Q: What does RPBE//rev-vdW-DF2 give for the surface reaction CH2CHCHCHO(ads) + O(ads) → CH2CHCHCO(ads) + OH(ads) on Rh(211) (remark: not checked against measurements)?
A: The surface reaction energy ΔE, each adsorbate in its own cell is 0.32 eV.